Simulation summary

Calculations on the Sr-Ca-Zn-Ga compound SrCaZnGa in F$\bar{4}$3m (at the lattice parameters of SrCaMgGa) with DFT (LDA) yield a density of states within about 0.2 eV of the Fermi level of 0.680 states/eV per atom.
With DFT-HSE06, we obtain for the Sr-Ca-Cu-Ga compound SrCaCuGa in Amm2 a calculated band gap of 0.00 eV.
With DFT (LDA), we obtain for TeSe2 in C2 (remark: doubtful: it relaxed to a cell whose proportions differ from the given one's by over 8%) a volume of 25.4 Å³/atom.
Calculations on RuAuF$_6$ (ruthenium gold fluoride) in R$\bar{3}$ with PBE0 (remark: not the ground state) yield a calculated band gap of 2.21 eV.